Task: estimate the ωB97X-D3(BJ) result for gaseous LaEt2(NH2) (name: amidodiethyllanthanum).
Answer: r(La-C) (center to ligand) 2.492 Å, R_La–N 2.309 Å, C-La-C bond angle 117 ° and C–La–N valence angle 120 °